Calculated properties

Calculations on the band of the antisymmetric deformation of CH3 bonded to N (mixed with the umbrella of CH3 bonded to N; the higher in wavenumber of 2 such; 15 modes per cell) at the reacting site after the step Ti(NMe2)4 → Ti(NMe2)3* + NMe2* on pristine Ru(0001) (1.0 nm² cell) with r2SCAN+rVV10 (remark: such values missed their lab check in r2SCAN+rVV10; the product may have lower forms) yield a harmonic wavenumber (intensity-weighted mean) of 1474 cm-1 and a harmonic wavenumber with D in place of H of 1064 cm-1.

With PBE0-D3(BJ)/SMD//B3LYP-D4, we obtain for scission of the In-O bond of In(OH)2(H2O)-OGa(OH)2(H2O) by H3PO4 in aqueous medium, with In(OH)2(H2O)-OGa(OH)2(H2O) a cluster model of an oxide of In, Ga, Zn or Sn such as IGZO or ITO (3 further explicit waters, etchant at 1 mol/L, a path on which the metal first binds the new group) (remark: this method missed its lab check; includes the metal's uptake of water; the metal may hold too few waters; forms with a further bridge, which can be much lower, were left out) a Gibbs energy of the first transition state relative to the separated reactants (In-O forms, 25 °C) of -43.3 kJ/mol, a Gibbs energy of the intermediate relative to the separated reactants (with the bond whole and a new group other than water on the metal, 25 °C) of -97.4 kJ/mol, a Gibbs energy of the second transition state relative to the separated reactants (In-O breaks, 25 °C) of -52.8 kJ/mol and a Gibbs energy of the product complex relative to the separated reactants (25 °C) of -89.6 kJ/mol.

Calculations on Sn-doped antipolar orthorhombic Pbca Hf0.5Zr0.5O2 with 6.25% of the cation sites occupied by Sn (clamped to the polar phase's (001) plane at -2% biaxial strain, in its own lowest orientation, one quasi-random Hf15Zr15Sn2O64 cell) with HSE06 on r2SCAN+rVV10 geometries (remark: not checked against measurements) yield a calculated band gap (counting any defect levels) of 5.45 eV.

With PBEsol + Kubo-Greenwood, we obtain for Ta randomly substituted for Sc in Al3Sc (Pm-3m) (5.8 per 100 lattice sites, or 23% of the Sc sites, atoms at rest, averaged over directions) a residual resistivity of 24.8 μΩ cm and a residual resistivity per defect concentration of 4.3 μΩ cm per % of sites.

Calculations on In2SSe2 monolayer, α-In2Se3 structure, selenium-indium-sulfur-indium-selenium from the bottom (relaxed from a polar start, fourfold metal below and sixfold above) with PBEsol with spin-orbit coupling (remark: not checked against measurements) yield a calculated band gap of 0.75 eV.

With rev-vdW-DF2, we obtain for the band of the O-H stretch of hydrogen-bonded OH bonded to Hf (one mode per cell) at the reacting site before the step O-H* + O-Hf(OH)3* → (O)2Hf(OH)2* + H2O (earlier: HfCl4 binds at O-H and loses Cl as HCl, then H2O replaces the grafted group's Cl with OH, releasing HCl (three times)) on amorphous SiO2 surface with 4.1 OH groups per nm² (1.5 nm² cell) (remark: not checked against measurements; one small patch, and a learned potential made the glass) an infrared intensity (per cell, field normal to the surface) of 68 km/mol.

With r2SCAN+rVV10, we obtain for one K atom on free-standing monolayer 1H-MoSe2 with a vacancy of one Mo and all its six Se neighbours (where it lands) a Bader charge of K of 0.86 e, a Hirshfeld moment of K of 0.00 μB, a net spin moment of 1 μB and a shortest K-Se distance of 3.38 Å.

With r2SCAN on HSE06 geometries, we obtain for Ti on Zr's site next to a vacancy of O in monoclinic ZrO2 (P21/c) (charge +1, spin 1/2, on the O site with 3 Zr at a mean 2.09 Å, about C1 symmetry, nucleus: Zr with 6 O at 2.00 to 2.25 Å, 3.59 Å from the atom with the most spin) (remark: not checked against measurements) a quadrupole coupling eQVzz/h of ⁹¹Zr of -49.9 MHz.

With HSE06 on r2SCAN geometries, we obtain for an O atom (bonded to 4 In; 3.31 Å from the defect) at an O vacancy holding one H (charge +1; as H on metal; the missing O was bonded to 2 Ga and 1 Zn; nearest metals Ga at 1.8 Å, Zn at 1.9 Å, Ga at 2.8 Å, Ga at 3.2 Å and In at 3.5 Å) in a-InGaZnO (In:Ga:Zn = 10:1:1) (remark: such values missed their lab check; a learned potential made the glass) a quadrupole coupling C_Q of ¹⁷O of 2.07 MHz.

With a mean-field microkinetic model on optB88-vdW//rev-vdW-DF2 (worse than guessing on published processes), we obtain for molybdenum thermal ALD on the Mo(111) surface by alternating MoO2I2 and HCOOH pulses (doses: 10 Pa for 2 s then 100 Pa for 10 s, with 5 s purges) (remark: this model missed its lab check; a real surface may go on oxidising; no growth of Mo, with solid MoO2 favoured; that may be false, as this functional puts deposition too far uphill; the precursor alone deposits more if its residues can form a compound) a net Mo growth per cycle (300 °C) of 0.13 atoms/nm² and a net Mo growth per cycle (400 °C) of 0.00 atoms/nm².

With r2SCAN meta-GGA, we obtain for grain boundary diffusion of Ta along the Σ5 (210)[001] symmetric tilt grain boundary in fcc Cu (remark: this method missed its lab check) a segregation energy from its most stable site in bulk Cu (negative if bound) of -0.55 eV.

Calculations on an ordered monolayer of the sulfonic acid C12H26O3S (R-SO3H → RSO3* + ½ H2, R = dodecyl) on bare (110) surface of RuAl (3.19 molecules per nm², 2 per cell) with optB88-vdW on rev-vdW-DF2 geometries (remark: not checked against measurements; r2SCAN+rVV10's magnetism here may be an artefact; noisy by about 0.05 eV) yield a work function of the uncoated surface of 4.92 eV.

With ωB97M-V//ωB97X-D3(BJ), we obtain for gaseous MnCp(C2Me2)(CO) (name: (2-butyne)(carbonyl)(cyclopentadienyl)manganese) (remark: a ground state's spin is unsure) a Mn 3d share of the orbital emptied by vertical ionization of 62 %, a C 2p share of the orbital emptied by vertical ionization of 34 % and a root-mean-square radius of the orbital emptied by vertical ionization of 1.6 Å.

Calculations on a short-circuited W(110)/ZrO2(001)/W(110) capacitor with a polar Pca2_1 film (8 cation planes thick, bcc W strained to fit the film, abrupt single-domain model, polarization counted from cubic fluorite, with 1/2 O added for each outermost cation at its top interface, polarized toward the top interface) with PBEsol with a finer k-mesh on r2SCAN+rVV10 geometries (remark: the same calculation in HSE06 missed its lab check) yield an electron barrier (interface that the polarization points away from) of 1.27 eV, an electron barrier (interface that the polarization points toward) of 1.05 eV, a hole barrier (interface that the polarization points away from) of 2.58 eV and a hole barrier (interface that the polarization points toward) of 2.80 eV.

With ωB97M-V/SMD//B3LYP-D4 with 12 explicit outer waters, we obtain for the equilibrium [As(C2O4)(OH)4]⁻ ⇌ [AsO2(C2O4)(OH)]²⁻ + H2O + H⁺ in aqueous solution (ligand, in any protonation state: oxalate) (remark: this method missed its lab check; the method's mean absolute error on like measurements is 1.6 log units) a pKa at 25 °C of 7.1 and a standard Gibbs energy of reaction at 25 °C of 40.6 kJ/mol.

Calculations on the reaction Ni(PF3)* → Ni* + PF3* on Ni-terminated δ-Ni2Si(100) (axes b < a < c) precovered with 8.6 SiCl per nm² (1.05 nm² cell) with RPBE//rev-vdW-DF2 (remark: the layer has a lower arrangement that the search missed; the layer rearranges into a higher form than its reference, and a lower one may exist; it binds differently on the clean surface; the clean surface's value is doubtful) yield an energy of the transition state less that on the clean surface, both relative to the gas of 1.28 eV.

With HSE06 hybrid DFT, we obtain for In on Hf's site near the interface of amorphous HfO2 on amorphous In2O3 (2.2 Å into the amorphous HfO2 from interface 1, at a site bonded to 6 O, Fermi level at the VBM of amorphous In2O3, against tetragonal In and hcp Hf) (remark: one site in one model; a hybrid's energy for a metal is a doubtful reference; not checked against measurements) a formation energy (charge +1) of 5.52 eV, a formation energy (charge 0) of 7.42 eV and a formation energy (charge -1) of 8.50 eV.

With HSE06 on r2SCAN+rVV10 geometries, we obtain for a free-standing 4-cation-layer film of hexagonal P-3m1 La2O3 with (0001) faces (indexed on a 3.9 × 3.9 × 6.1 Å cell, 2×2 cell, with 1 × (3 O replaced by 2 N) on each face per 53 Å² cell) (remark: this method missed its lab check; the k-mesh can miss a band edge) an ionisation energy (from the bulk band edge, mean of both faces) of 5.94 eV.

With HSE06-D3(BJ)//r2SCAN+rVV10, we obtain for the etch step (*Si)SiCl3 → *SiCl + SiCl2(g) (SiCl2 leaving; once the site has reacted with 2 HCl) on Si(110) with a monolayer of H (one on each outermost Si atom) (1.25 nm² cell) (remark: r2SCAN+rVV10 missed its lab check on barriers; a higher saddle may lie on the way; a lower path may exist; may include the relief of strain in an etched pit; other bonds change too) a reverse barrier (from the adsorbed products) of 1.41 eV.

Calculations on the intermediate that forms as HCl cleaves the Cd–Te bond of an aqueous Cd(OH)(H2O)2-TeH cluster representing CdTe (3 further explicit waters, etchant at 1 mol/L, its parts already together, a path on which the metal first binds the new group; at this point: with the bond whole and a new group other than water on the metal) with ωB97M-V/SMD//B3LYP-D4 yield a Cd-Te Wiberg bond order (bond to the leaving group) of 0.47, an intrinsic atomic orbital charge on the central Cd of 1.37 e, an intrinsic atomic orbital charge on the leaving Te of -0.59 e and a Cd-Cl Wiberg bond order (new bond) of 0.22.

With PBEsol ΔSCF on r2SCAN+rVV10 geometries, we obtain for a Br atom (bonded to Si) of intact adsorbed SiBr4 on hydroxylated monoclinic HfO2(-111) surface (2.3 terminal OH/nm², 2.3 bridging OH/nm²) (coverage 0.76 per nm²) (remark: its lab check passed, but had no case like this; partly dissociated, with a bond stretched by over 18%; at best metastable, as a reacted form is lower) a core-level Br 3d5/2 binding energy (from the vacuum level of the adsorbate-free surface, calibrated to one measured line) of 73.86 eV.

Calculations on interstitial O (1.9 Å into the amorphous Al2O3 from the electrode's outer plane; nearest its centre are O at 0.0 Å, Al at 1.9 Å and Al at 1.9 Å) in a stack of non-crystalline Al2O3 confined between the (001) faces of two TiN electrodes with PBEsol on r2SCAN geometries (remark: atoms' shifts narrowly missed their lab check; one small model of the interface; the stack has a lower, rebuilt form; includes a wider rearrangement of the stack) yield an initial-state O 1s binding-energy shift caused by the defect (one atom 2.7 Å from the defect's centre) of -0.38 eV, an initial-state Al 2p binding-energy shift caused by the defect (one atom 2.8 Å from the defect's centre) of -0.29 eV, an initial-state O 1s binding-energy shift caused by the defect (one atom 2.9 Å from the defect's centre) of -0.41 eV, an initial-state Al 2p binding-energy shift caused by the defect (one atom 2.9 Å from the defect's centre) of -0.55 eV, an initial-state N 1s binding-energy shift caused by the defect (one atom 3.0 Å from the defect's centre, the lower in value of 2 sorts there) of -0.07 eV and an initial-state N 1s binding-energy shift caused by the defect (one atom 3.0 Å from the defect's centre, the higher in value of 2 sorts there) of 0.00 eV.

Calculations on Ge on In's site next to Zn on In's site in bixbyite In2O3 (Ia-3) (charge +1, spin 1/2, on the In site with 6 O at a mean 2.18 Å and the In site with 6 O at a mean 2.19 Å, about C1 symmetry, nucleus: In with 6 O at 2.16 to 2.26 Å, 2.26 Å from the atom with the most spin) with PBEsol on HSE06 geometries (remark: a lower, rearranged state exists; the isotropic part lacks core polarization) yield an isotropic ¹¹⁵In hyperfine coupling a of -77.7 MHz and an axial ¹¹⁵In hyperfine coupling b (A∥ = a + 2b) of 0.33 MHz.

Calculations on an F atom (in F5W; bonded to W, and to Co of the surface; F-W 2.01 Å, F-surface Co 2.09 Å; one of 2 alike) of the adsorbed product of the step WF6 → WF5* + F* on bare Co(0001) surface (coverage 1.19 per nm²) with r2SCAN on r2SCAN+rVV10 geometries (remark: the product may have lower forms) yield a Bader charge of F (ground state) of -0.68 e, a Bader charge of F (with the core hole, counting its charge) of -0.03 e and an adsorbate's gain of Bader electrons with the core hole (which overstates the charge transfer) of 0.67.

Calculations on a (V_S + 2H) defect near the interface of amorphous Al2O3 with a MoS2 monolayer (1.5 Å into the monolayer MoS2 from interface 1) with r2SCAN+rVV10 (remark: one site in one model; not checked against measurements) yield a binding energy (positive if bound) relative to 2 separate atoms of interstitial H 1.0 Å into the amorphous Al2O3 (Fermi level at the VBM of monolayer MoS2) of -0.65 eV and a binding energy (positive if bound) relative to 2 separate atoms of interstitial H 1.0 Å into the amorphous Al2O3 (Fermi level at mid-gap of monolayer MoS2) of -0.32 eV.

With HSE06 on r2SCAN geometries, we obtain for an H atom (neighbours Ga at 1.56 Å (which has 3 O); nearest O at 2.77 and 2.97 Å) at an O vacancy holding one H (charge 0; as H on metal; the missing O was bonded to 1 Ga and 2 Zn; nearest metals Ga at 1.7 Å, Zn at 2.8 Å, Zn at 2.8 Å, In at 3.0 Å and In at 3.6 Å) in low-density a-InGaZnO4 model with ρ = 4.75 g·cm⁻³ (remark: not checked against measurements; a learned potential made the glass; this form is never the stable one in HSE06) an isotropic ¹H hyperfine coupling of 12.5 MHz, a principal ¹H hyperfine value (smallest in size) of 9.9 MHz, a principal ¹H hyperfine value (middle in size) of 10.3 MHz and a principal ¹H hyperfine value (largest in size) of 17.3 MHz.

With r2SCAN+rVV10 with PBEsol's Born charges and ε∞, we obtain for perovskite-type LaLuO3 ((111) film at -2% biaxial strain, space group P21/c, pseudocubic axes a ≤ b ≤ c, single domain at 0 K and fixed strain) (remark: not checked against measurements) a permittivity between fields of ±1 MV/cm (normal to the film) of 28.2, a polarization induced by 1 MV/cm (normal to the film) of 2.41 μC/cm² and an energy density stored at 1 MV/cm (normal to the film) of 1.20 J/cm³.

Calculations on F substituting for O neighboring Ge substituting for Ga in monoclinic Ga2O3 (charge 0, on the O site with 3 Ga at 1.84 to 1.94 Å and the Ga site with 4 O at 1.84 to 1.87 Å) with r2SCAN meta-GGA (remark: such values missed their lab check, which had only other elements) yield an initial-state Ga 2p binding-energy shift from the perfect crystal (one atom 1.9 Å from the defect's centre) of 0.14 eV, an initial-state Ga 2p binding-energy shift from the perfect crystal (one atom 2.7 Å from the defect's centre) of 0.18 eV, an initial-state Ga 2p binding-energy shift from the perfect crystal (one atom 3.4 Å from the defect's centre) of 0.20 eV, an initial-state Ga 2p binding-energy shift from the perfect crystal (one atom 3.7 Å from the defect's centre) of -0.01 eV and an initial-state Ga 2p binding-energy shift from the perfect crystal (one atom 4.2 Å from the defect's centre) of 0.01 eV.

Calculations on a Ga atom (bonded to 4 O; to 5 O without the defect; 2.84 Å from the defect) at interstitial H (charge -1; as a hydroxyl; nearest metals Ga at 2.4 Å, In at 2.6 Å, Ga at 2.7 Å, Ga at 2.8 Å and Ga at 3.1 Å) in amorphous In-Ga-O with In:Ga = 1:2 with LAK on r2SCAN geometries (remark: such values missed their lab check; a learned potential made the glass; metals trap two of the electrons, and in HSE06 such forms are almost never as stable as charge +1; includes a lasting rearrangement of the glass) yield a quadrupole coupling C_Q of ⁷¹Ga of 23.1 MHz.

Calculations on the aqueous oxidation of the Si-Ge bond of SiH2-Ge on an edge of a ten-atom cage cut from silicon and capped with H, as on a (100) face, with Si elsewhere (a cluster model of SiGe) by HO2⁻ (3 further explicit waters, etchant at 1 mol/L, multistep oxidation) with r2SCAN-D4/SMD//B3LYP-D4 (remark: this method missed its lab check; ωB97M-V's barriers for Ge and SiGe are far above those from measured etch rates) yield a Gibbs energy barrier at 25 °C (largest rise from the reactants or any minimum reached first) of 36.7 kJ/mol and a log10 of the Eyring rate per bond in s⁻¹ (25 °C, 1 mol/L of etchant) of 6.4.

Calculations on H transfer to the surface (SiHCl3* → SiCl3* + H*) on the Si-terminated (112) slab of tetragonal MoSi2 with a preadsorbed I layer of 5.6 atoms nm⁻² (1.24 nm² cell) with harmonic transition-state theory on RPBE//rev-vdW-DF2 (remark: the surface itself rearranges; the barrier may be too high, as the path starts above the reactants' lowest state; the layer rearranges into a higher form than its reference, and a lower one may exist; the search may have missed a lower arrangement of the layer; may be too fast, as any rise to the separated fragments isn't counted; the reactant is unbound in this method, so this means little) yield a log10 of the forward rate constant in s⁻¹ (200 °C) of -23.5, a log10 of the forward rate constant in s⁻¹ (300 °C) of -17.2 and a log10 of the forward rate constant in s⁻¹ (400 °C) of -12.8.

With r2SCAN+rVV10, we obtain for Bi5/Al(111) (lowest heaped or upright form) a shortest Bi-Bi distance within the cluster of 3.01 Å, a shortest distance to a surface Al atom of 2.78 Å, a net Hirshfeld spin moment on the cluster of 0.0 μB and an adhesion energy against the free cluster frozen in this shape (positive if bound) of 7.24 eV.